Calculated properties

InAl6P7 (I-4m2), neutral P vacancy (site 3 of 4), 28-atom cell, from the pure elements | r²SCAN | E_form: 4.56 eV
ordered Cd0.5Zn1.5SnO4 (R-3m, rhombohedral), neutral Zn antisite on the Sn site (Zn_{Sn}), 28-atom simulation cell, with respect to the elemental phases | SevenNet-l3i5 (machine-learned potential) | E_form: 3.06 eV
ordered Ta0.5Nb0.5W3 (Cmmm, orthorhombic), neutral C interstitial (C_{i}), 32-atom simulation cell, with respect to the elemental phases | HSE06 (remark: doubtful: it includes the strain energy of another functional's geometry) | E_form: 0.90 eV
ZrBr2I2 (P-1, triclinic), neutral Br vacancy (V_{Br}), 30-atom simulation cell, with respect to the elemental phases | vdW-DF2 (remark: doubtful: it includes the strain energy of another functional's geometry) | E_form: 2.83 eV
Hf5TiC3N3 (P3m1, trigonal), neutral N vacancy (V_{N}) (site 1 of 3), 36-atom simulation cell, with respect to the elemental phases | SevenNet-0 (machine-learned potential) | E_form: 3.12 eV
CaAlF6 (Fm-3m, cubic), neutral Ca antisite on the Al site (Ca_{Al}), 32-atom simulation cell, with respect to the elemental phases | vdW-DF-cx (remark: doubtful: it includes the strain energy of another functional's geometry) | E_form: 6.44 eV
MgZn5O6 (Pm, monoclinic), neutral F interstitial (F_{i}), 24-atom simulation cell, with respect to the elemental phases | r²SCAN | E_form: -0.21 eV
Ca2Pt4ZnSn3 (P-4m2, tetragonal), neutral Pt vacancy (V_{Pt}) (site 2 of 3), 30-atom simulation cell, with respect to the elemental phases | r²SCAN | E_form: 0.67 eV
Rb2ScInBr6 (R-3, rhombohedral), neutral Rb vacancy (V_{Rb}), 30-atom simulation cell, with respect to the elemental phases | PBEsol | E_form: 3.70 eV
monoclinic V6C5 (C2/m, monoclinic), neutral C vacancy (Vac_{C}) (site 3 of 3), 33-atom host supercell, C-rich regime | r²SCAN | E_form: 1.64 eV
CaY2Ag6 (P6/mmm, hexagonal), neutral H interstitial (H_{i}), 27-atom simulation cell, with respect to the elemental phases | PBEsol | E_form: -0.18 eV
Ga2B4As3Sb3 (P3m1, trigonal), neutral Ga vacancy (V_{Ga}) (next to 3 As and 1 Sb), 36-atom simulation cell, with respect to the elemental phases | SCAN+rVV10 (remark: doubtful: it includes the strain energy of another functional's geometry) | E_form: 1.89 eV